Computed values

- trigonal Al4N3P in P3m1, Te at the P position, 1/4 substitution: DFT-r2SCAN energy of substitution 2.5 eV
- monoclinic HfZr3NbN5 in Cm, C at the N position (site 5 of 5), 1/15 substitution: MACE-MPA-0 (machine-learned potential) energy of substitution 1.0 eV
- copper sulphate, Cl at the O position (1-fold site) in a sheet, 1/16 substitution: SevenNet-l3i5 (machine-learned potential) (remark: not the ground state) energy of substitution 0.8 eV
- double perovskite strontium aluminum niobate, In at the Nb position, 1/4 substitution: DFT-r2SCAN energy of substitution 9.1 eV
- β-PbO2 in P42/mnm, Fe substituting for Pb, 1 in 8: DFT-PBEsol energy of substitution -0.1 eV
- CaLaCuSe2Te in Cmcm, Mg substituting for Cu, 1 in 6: DFT-HSE06 energy of substitution 0.1 eV
- tetragonal Rb3MgH5 in I4/mcm, Au at the Mg position, 1/4 substitution: DFT-HSE06 (remark: doubtful: it includes the strain energy of another functional's geometry) energy of substitution 1.1 eV
- trigonal V4Au2CN in P-3m1, O at the C position, 1/4 substitution: DFT-PBEsol energy of substitution -2.0 eV
- trigonal Sn2PtS2Se4 in P3m1, Bi at the S position (next to 3 Pt), 1/8 substitution: DFT (LDA) (remark: doubtful: it includes the strain energy of another functional's geometry) energy of substitution 0.4 eV
- monoclinic La4CuO7 in C2/m, Hf at the La position (8-fold site), 1/12 substitution: vdW-DF3-opt1 (remark: doubtful: it includes the strain energy of another functional's geometry) energy of substitution 0.1 eV
- orthorhombic YCuMnTe3 in Cmcm, Fe at the Mn position, 1/6 substitution: DFT-r2SCAN (remark: doubtful: it includes the strain energy of another functional's geometry) energy of substitution 1.2 eV
- orthorhombic Sc3InN4 in Pmmn, Ti at the Sc position (site 2 of 3), 1/12 substitution: DFT (LDA) (remark: doubtful: it includes the strain energy of another functional's geometry) energy of substitution 0.7 eV
- WPO5 in C2/c, S substituting for P, 1 in 4: OFR2 (remark: doubtful: it includes the strain energy of another functional's geometry) energy of substitution 4.9 eV
- orthorhombic In4P3Sb in Pmm2, Pb at the In position (next to 2 P and 2 Sb), 1/16 substitution: DFT-HSE06 (remark: doubtful: it includes the strain energy of another functional's geometry) energy of substitution 1.5 eV
- monoclinic Cd5Se2Te3 in Cm, Sb at the Se position, 1/6 substitution: SevenNet-l3i5 (machine-learned potential) energy of substitution 1.3 eV
- orthorhombic YNi3Zn2 in Cmmm, Hf at the Y position, 1/6 substitution: DFT-PBEsol energy of substitution 0.5 eV